Simulation summary

| Compound | Space group | Functional | Result |
|---|---|---|---|
| Ca₂Co₇ | R3̄m | r2SCAN | NN Co–Co separation 2.39 Å; first-neighbor distance r(Ca–Co) 2.93 Å |
| ZrVO₂Cl₂ | Pmm2 | r2SCAN+U+rVV10 | first-neighbor distance r(Zr–O) 2.08 Å; first-neighbor distance r(V–O) 2.13 Å; first-neighbor distance r(V–Cl) 2.40 Å; first-neighbor distance r(Zr–Cl) 2.57 Å |
| YScPdCu | F4̄3m | r2SCAN | first-neighbor distance r(Sc–Pd) 2.93 Å; first-neighbor distance r(Y–Cu) 2.93 Å; first-neighbor distance r(Y–Pd) 2.93 Å |
| Li₄Pa₃ZrSe₈ | R3̄m | r2SCAN | first-neighbor distance r(Li–Se) 2.77 Å; first-neighbor distance r(Zr–Se) 2.80 Å; first-neighbor distance r(Pa–Se) 2.90 Å |
| Y3Fe2Si3 | Cmcm | r2SCAN | first-neighbor distance r(Fe–Si) 2.38 Å; first-neighbor distance r(Y–Si) 2.91 Å |
| Mg₃₀CoAlO₃₂ | P4/mmm | r2SCAN+U | first-neighbor distance r(Al–O) 1.96 Å; first-neighbor distance r(Mg–O) 1.98 Å; first-neighbor distance r(Co–O) 2.20 Å |
| TaPd₁₂Al₃ | P4/mmm | r2SCAN | first-neighbor distance r(Pd–Al) 2.67 Å; NN Pd–Pd separation 2.74 Å; first-neighbor distance r(Ta–Pd) 2.74 Å |
| PuZrAs₂ | R3̄m | r2SCAN | first-neighbor distance r(Zr–As) 2.76 Å; first-neighbor distance r(Pu–As) 2.90 Å |
| NiPtSn2 | P-3m1 | r2SCAN | first-neighbor distance r(Ni–Pt) 2.62 Å; first-neighbor distance r(Ni–Sn) 2.63 Å |
| Nb3WMn8 | P3m1 | r2SCAN | NN Mn–Mn separation 2.41 Å; first-neighbor distance r(Nb–Mn) 2.86 Å; first-neighbor distance r(Nb–W) 2.87 Å |
| TiPdAuGa | F4̄3m | r2SCAN | first-neighbor distance r(Pd–Ga) 2.73 Å; first-neighbor distance r(Ti–Au) 2.73 Å; first-neighbor distance r(Ti–Pd) 2.73 Å |
| CuTiPS5 | P-1 | r2SCAN+rVV10 | first-neighbor distance r(P–S) 1.96 Å; first-neighbor distance r(Cu–S) 2.24 Å; first-neighbor distance r(Ti–S) 2.34 Å |
| NiPtZn₃Sn₂ | P6₃/mmc | r2SCAN | NN Zn–Zn separation 2.42 Å; first-neighbor distance r(Ni–Zn) 2.44 Å; first-neighbor distance r(Ni–Sn) 2.63 Å; first-neighbor distance r(Pt–Zn) 2.65 Å |
| Y3Pt2Ga7 | Cmmm | r2SCAN | first-neighbor distance r(Pt–Ga) 2.45 Å; first-neighbor distance r(Y–Ga) 2.97 Å |
| Cs₂CeUSe₆ | Fm3̄m | r2SCAN+rVV10 | first-neighbor distance r(U–Se) 2.67 Å; first-neighbor distance r(Ce–Se) 2.82 Å; first-neighbor distance r(Cs–Se) 3.88 Å |
| ScTi₂TaN₄ | P2/m | r2SCAN | first-neighbor distance r(Ti–N) 2.13 Å; first-neighbor distance r(Ta–N) 2.17 Å; first-neighbor distance r(Sc–N) 2.19 Å |
| Pr2MgGe2 | P4/mbm | r2SCAN | NN Ge–Ge separation 2.53 Å; first-neighbor distance r(Mg–Ge) 3.00 Å; first-neighbor distance r(Pr–Ge) 3.08 Å |
| BaLa2BeS5 | P21/c | r2SCAN | first-neighbor distance r(Be–S) 2.07 Å; first-neighbor distance r(La–S) 2.85 Å; first-neighbor distance r(Ba–S) 3.19 Å |
| La₃Ti₃O₈Se₂ | P2₁/m | r2SCAN+U | first-neighbor distance r(Ti–O) 1.78 Å; first-neighbor distance r(La–O) 2.36 Å; first-neighbor distance r(Ti–Se) 3.03 Å; first-neighbor distance r(La–Se) 3.06 Å |
| Sr₂MgZn₃In₄ | P4̄m2 | r2SCAN | first-neighbor distance r(Zn–In) 2.66 Å; first-neighbor distance r(Mg–In) 2.82 Å; first-neighbor distance r(Sr–Zn) 3.45 Å |
| NbFe6Ge6 | P6/mmm | r2SCAN | first-neighbor distance r(Fe–Ge) 2.49 Å; first-neighbor distance r(Nb–Ge) 2.70 Å |
| BiMg₂O₂(PO₄) | Pnma | r2SCAN | first-neighbor distance r(P–O) 1.52 Å; first-neighbor distance r(Mg–O) 1.96 Å; first-neighbor distance r(Bi–O) 2.19 Å |
| C₁₃H₁₁Cl₂CuN₃OS | P1̄ | r2SCAN+rVV10 | first-neighbor distance r(N–H) 1.02 Å; first-neighbor distance r(C–H) 1.08 Å; first-neighbor distance r(C–O) 1.23 Å; first-neighbor distance r(C–N) 1.33 Å; NN C–C separation 1.38 Å; first-neighbor distance r(C–S) 1.71 Å |
| Si | I-43m | r2SCAN | NN Si–Si separation 2.34 Å |
| NaHgCdF₆ | Pc | r2SCAN | first-neighbor distance r(Hg–F) 2.07 Å; first-neighbor distance r(Cd–F) 2.19 Å; first-neighbor distance r(Na–F) 2.25 Å |
| Y₂SiSe | R3̄m | r2SCAN | first-neighbor distance r(Y–Si) 2.86 Å; first-neighbor distance r(Y–Se) 2.98 Å |
| Ba₈SbP₃Br₄ | R3̄m | r2SCAN+rVV10 | first-neighbor distance r(Ba–P) 3.20 Å; first-neighbor distance r(Ba–Sb) 3.32 Å; first-neighbor distance r(Ba–Br) 3.42 Å |
| Ta₆W₅Rh | Immm | r2SCAN | first-neighbor distance r(Ta–W) 2.77 Å; first-neighbor distance r(Ta–Rh) 2.79 Å |
| YSnSe | I4/mmm | r2SCAN+rVV10 | NN Sn–Sn separation 2.86 Å; first-neighbor distance r(Y–Se) 2.94 Å |
| LaPt₅Sn₂ | Immm | r2SCAN | first-neighbor distance r(Pt–Sn) 2.59 Å; first-neighbor distance r(La–Pt) 3.27 Å |
| Rb₂MgPu₂S₆ | C2/m | r2SCAN+rVV10 | first-neighbor distance r(Mg–S) 2.65 Å; first-neighbor distance r(Pu–S) 2.69 Å; first-neighbor distance r(Rb–S) 3.31 Å |
| NiCu₂Zn₂ | Cmmm | r2SCAN | NN Cu–Cu separation 2.46 Å; first-neighbor distance r(Ni–Zn) 2.50 Å |